Q: What does PBE0-D3(BJ)//ωB97X-D3(BJ) give for the gas-phase dissociative ionization e⁻ + OCH3 → HCHO⁺ + H + 2 e⁻ (parent molecule: methoxy radical) (remark: not checked against measurements)?
A: The reaction threshold energy from thermochemistry at 0 K is 11.74 eV.